Calculated properties

PBEsol+D3(BJ) run on ZnMgSr2, (110)-cut slab, approximately 8 Å thick, with Tl on the outermost Mg sites finished: theoretical bandgap energy = 0.0 eV